SrCaScInTe4 (P2/m, no. 10) was studied in DFT (r2SCAN), where its formation energy equals -1.46 eV/atom. The (20-21) surface of ReB2-type RuB2 (P63/mmc) was studied in DFT (r2SCAN), where its E_surf equals 2.44 J/m². ThInSnSb (P21/m, no. 11) was studied in DFT (r2SCAN), where its magnetic moment equals 0.00 μ_B/atom. Within r2SCAN+rVV10, the (01-12) facet of Li2CdTe2 (P3m1, no. 156) is found to have an E_surf of 0.34 J/m². DyMg4Cd3 (R-3m, no. 166) was studied in DFT (r2SCAN), where its incompressibility equals 49 GPa. Within DFT (PBEsol), V2CoNi (P4/mmm, no. 123) is found to have a volumetric mass density of 8.05 g/cm³ and a DOS at EF of 1.01 per eV per atom. Po2Te3 (P3121, no. 152) was studied in r2SCAN+rVV10, where its modulus of elasticity in shear equals 17 GPa and its E-modulus equals 44 GPa. Within DFT (r2SCAN), Cu4Zn5CoS10 (R3m, no. 160) is found to have a formation energy of -0.63 eV/atom. Within the bands' velocities (r2SCAN, with PBEsol's spin-orbit correction), rock-salt scandium antimonide (spin-orbit: if heavy) is found to have a bare plasma frequency from the r2SCAN functional, after any correction for spin-orbit effects of 2.58 eV. Within HSE06, of the electrons alone, at long wavelengths, BiNb3O9 (Pc, no. 7) is found to have an optical refractive index of 2.264 and a birefringence of 0.100. PbSb2Te4 (R-3m, no. 166) was studied in hybrid DFT (HSE06), where its calculated band-gap energy equals 0.61 eV. barium zincate (BaZnO2) (P3121, no. 152) was studied in r2SCAN, of the electrons alone, at long wavelengths, where its birefringence equals 0.012 and its optical refractive index equals 1.968. Within DFT (r2SCAN), Mg7Sn2Bi2 (R-3m) is found to have a magnetic moment of 0.00 μ_B/atom. Within DFT (r2SCAN), BaTiO(BO3)F (P63) is found to have a cell volume per atom of 12.8 Å³ per atom. Within DFT (r2SCAN), YCu2Ge2 (I4/mmm, no. 139) is found to have a magnetic moment of 0.00 μ_B/atom. Within DFT (r2SCAN), Ba9Zr8SnO27 (P-31m, no. 162) is found to have a calculated band-gap energy of 3.91 eV. Mg4Ni4GeSb3 (P-43m, no. 215) was studied in r2SCAN+rVV10, where its absolute reflectance anisotropy between polarizations at 633 nm equals 0 points and its CIELAB a* − b* equals 8.0. Cs2Cu2Mo3O12 (P212121) was studied in r2SCAN+U, where its formation energy equals -1.80 eV/atom. YAg (Cmcm, no. 63) was studied in DFT (r2SCAN), where its calculated band-gap energy equals 0.00 eV. As measured, YAg (B2 (CsCl type), Pm-3m) has a band gap of 0 eV (a metal, no gap). Within DFT (r2SCAN), ordered Mg0.5Hg0.5As4 (P21, no. 4) (temperature: 300) is found to have a largest principal value of the r2SCAN BTE lattice thermal conductivity tensor at 300 K of 0.68 W/m·K, a Tr(κL)/3 of the isotopically pure material at 300 K (BTE, r2SCAN functional) of 0.62 W/m·K, a τ_4ph⁻¹/τ_tot⁻¹ for heat-carrying modes (r2SCAN-BTE, T = 300 K) of 19.1 %, a phonon mean free path at 50% cumulative lattice thermal conductivity at 300 K (BTE, r2SCAN) of 11.0 nm, a lattice contribution to the thermal conductivity along a at 300 K (Boltzmann transport, r2SCAN functional) of 0.68 W/m·K and a κ_lat,b (300 K, BTE, r2SCAN) of 0.53 W/m·K. Within optB86b-vdW, NbWO2Cl4 (Cm) is found to have a volumetric mass density of 4.77 g/cm³, an energy above the lowest-energy combination of other phases of -28 meV atom⁻¹ and a DOS at EF of 0.18 per eV per atom. Within DFT (r2SCAN), NiPtO2 (R-3m, no. 166) is found to have a modulus of elasticity in shear of 84 GPa and an E-modulus of 223 GPa. Within DFT (r2SCAN), Ag2BeSiSe4 (Pmn21, no. 31) is found to have a volumetric mass density of 5.26 g/cm³, an energy above the lowest-energy combination of other phases of 48 meV atom⁻¹ and an E_coh per atom of 3.49 eV/atom. Cu4MgNiGa2S8 (I-4m2, no. 119) (wavelength: 555, thickness: 200) was studied in DFT (r2SCAN), where its absolute reflectance anisotropy between polarizations at 555 nm equals 1 points.